europium silver titanium oxide (EuAgTiO4) (space group Pbcm) / r2SCAN / shortest Ti–O distance: 1.77 angstrom / shortest Eu–O distance: 2.27 angstrom / shortest Ag–O distance: 2.30 angstrom
RhF3 (space group C2/c) / r2SCAN / shortest Rh–F distance: 1.97 angstrom
nickel zinc germanide (Ni3Zn2Ge) (space group P-3m1) / r2SCAN / shortest Ni–Ge distance: 2.45 angstrom / shortest Ni–Zn distance: 2.45 angstrom
TlFe3Te3 (space group P21/m) / r2SCAN / Fe–Fe nearest-neighbor distance: 2.44 angstrom / shortest Fe–Te distance: 2.68 angstrom / shortest Tl–Te distance: 3.48 angstrom
scandium iridium hydride (ScIrH3) (space group Cmcm) / r2SCAN / shortest Ir–H distance: 1.65 angstrom / shortest Sc–H distance: 2.25 angstrom
Pd5Te (space group Cmmm) / r2SCAN / Pd–Pd nearest-neighbor distance: 2.78 angstrom / shortest Pd–Te distance: 2.78 angstrom
C11H12N2O9 (space group P-1) / r²SCAN+rVV10 / shortest H–O distance: 1.02 angstrom / shortest C–H distance: 1.08 angstrom / shortest O–N distance: 1.23 angstrom / shortest C–O distance: 1.24 angstrom / C–C nearest-neighbor distance: 1.38 angstrom
Ca3FeAlSi3O12 (space group Ia-3) / r²SCAN+U / shortest Si–O distance: 1.65 angstrom / shortest Al–O distance: 1.94 angstrom / shortest Fe–O distance: 2.02 angstrom / shortest Ca–O distance: 2.34 angstrom
LiBaLaBr6 (space group P-31c) / r²SCAN+rVV10 / shortest Li–Br distance: 2.76 angstrom / shortest La–Br distance: 2.94 angstrom / shortest Ba–Br distance: 3.21 angstrom
KNH2SeO3 (space group P2_1/c) / r²SCAN+rVV10 / shortest N–H distance: 1.03 angstrom / shortest Se–O distance: 1.63 angstrom / shortest K–O distance: 2.70 angstrom
B2 YPd / r2SCAN / shortest Y–Pd distance: 3.03 angstrom
trilithium vanadate (space group Pnma) / r2SCAN / shortest V–O distance: 1.71 angstrom / shortest Li–O distance: 1.94 angstrom
Pd-Be compound Pd2Be (space group I4/mmm) / r2SCAN / shortest Pd–Be distance: 2.40 angstrom
Sr-Al-Sn compound Sr4AlSn8 (space group Pmm2) / r2SCAN / shortest Al–Sn distance: 2.66 angstrom / Sn–Sn nearest-neighbor distance: 2.83 angstrom / shortest Sr–Sn distance: 3.42 angstrom
Sr2Tc2Ge2N (space group C2/m) / r2SCAN / shortest Tc–N distance: 1.89 angstrom / shortest Tc–Ge distance: 2.48 angstrom / shortest Sr–N distance: 2.83 angstrom
cesium terbium cadmium selenide (CsTbCdSe3) (space group Cmcm) / r²SCAN+rVV10 / shortest Cd–Se distance: 2.59 angstrom / shortest Tb–Se distance: 2.91 angstrom / shortest Cs–Se distance: 3.60 angstrom